{"compound": "monoclinic HfO₂", "system": "complex of a carbon dopant on an oxygen site and a titanium dopant on a hafnium site (C_O–Ti_Hf), most stable geometry for each charge state", "method": "HSE06", "remark": "an unsure charge correction; energies and stresses disagree on it; its two charges lie on unlike sites or axes; not checked against measurements", "pressure dependence of the (+4/+2) level above EV, d(ET − EV)/dP [meV/GPa]": -20, "pressure coefficient of EC − ε(+4/+2) [meV/GPa]": 20}
{"compound": "alpha-quartz SiO2", "space_group": "P3221", "system": "interstitial Cu, in its lowest form at each charge", "method": "HSE06", "remark": "energies and stresses disagree on it; not checked against measurements", "pressure dependence of the (+2/+1) level above EV, d(ET − EV)/dP [meV/GPa]": 66, "pressure coefficient of EC − ε(+2/+1) [meV/GPa]": 39}
{"compound": "rhombohedral perovskite LaAlO₃", "system": "oxygen divacancy (V_O–V_O), most stable geometry for each charge state", "method": "DD-r2SCAN", "remark": "rough, as the host's stress is far from linear; not checked against measurements", "pressure dependence of the (+1/0) level above EV, d(ET − EV)/dP [meV/GPa]": -6, "pressure coefficient of EC − ε(+1/0) [meV/GPa]": -3}